First-principles data

When Cd1 Pb1 Se1 Te1(112̄0) (P3m1) (11.6 Å thick film) is calculated with HSEsol, the ionization energy is 5.26 eV.
We ran PBE+D3(BJ) on silver indium telluride(112̄0) (R3m) (9.2 Å thick film) and found that its ionization energy is 4.93 eV.
We ran r2SCAN on Mg1 O3 Zn2(010) (Imm2) (4.9 Å thick film) and found that its ionization energy is 5.98 eV.
When the (10-10) surface of wurtzite InN (P63mc) (9.3 Å film) is calculated with HSE06, the ionization energy is 5.71 eV.
We ran PBEsol+D3 on a 2D sheet of In3 S1 Sb3 Se2 Te6 (remark: doubtful) and found that its ionization energy is 5.41 eV.
We ran PBEsol+D3(BJ) on a 2D sheet of antimony trisulfide and found that its ionization energy is 5.24 eV.
We ran PBE0@PBE on the (11-20) surface of LiInO2 (R-3m) (9.5 Å film) and found that its ionization energy is 7.11 eV.
When a 2D sheet of Hf1 I2 P2 Zr1 is calculated with r2SCAN, the ionization energy is 5.75 eV.